Compound, Symmetry, Case, Theory, Remark, Surface energy per unit area [J/m²]
Ca4Al6O12(O2), R3m, (10-11) surface, DFT-r2SCAN, perhaps lowered by a distortion, 1.35
Ca48HfAl17(10-1) surface, P-1, -, DFT-r2SCAN, perhaps lowered by a distortion, 0.68
Sc4Ru7As6(211) surface, Im-3m, -, DFT-r2SCAN, -, 1.69
MgCuGe(001) surface, P4/nmm, -, DFT-r2SCAN, -, 0.86